{"compound": "rhombohedral O₆PdPuSr₂", "space_group": "R3̄, rhombohedral", "method": "r2SCAN shifted to the HSE06 gap", "theoretical onset–gap separation (E_onset − E_gap) [eV]": 0.01, "direct absorption edge (α = 10 μm⁻¹) [eV]": 2.10, "α_dir(589 nm) [per μm]": 11, "ideal solar cell efficiency for a 0.5 μm thick absorber with direct absorption only [%]": 21.5}
{"compound": "tetragonal CrNb₂Rh", "space_group": "P4/mmm, tetragonal", "method": "DFT-r2SCAN", "E_form [eV atom⁻¹]": -0.15}
{"compound": "W12SiB6", "space_group": "Im-3", "method": "DFT-r2SCAN", "absorption cross section per unit volume of a small sphere in water from 400 to 700 nm [μm²/μm³]": 10, "absorption cross section per unit volume of a small sphere in water from 700 to 1350 nm [μm²/μm³]": 4.1}
{"compound": "monoclinic CuSc₂Si", "space_group": "P2₁/m, monoclinic", "method": "DFT-r2SCAN", "electronic DOS at the Fermi energy [per eV per atom]": 0.61}